Within DFT (PBEsol), Mg$_2$CrMoN$_4$ [P-6m2] (1 + 1 superlattice) is found to have an atomic volume of 9.1 Å3/atom.
Within r2SCAN meta-GGA, BaSrCaIn2Sb4 [P21/m] (2 + 2 superlattice) is found to have an atomic volume of 33.5 Å3/atom.
BaCaAu$_6$Ga$_2$ [P4mm] (2 + 2 superlattice) was studied in DFT (PBEsol), where its atomic volume equals 21.9 Å3/atom.
Cu$_2$CdGeSe$_2$S$_2$ [P-42m] (2 + 2 superlattice) was studied in DFT (PBEsol), where its atomic volume equals 21.0 Å3/atom.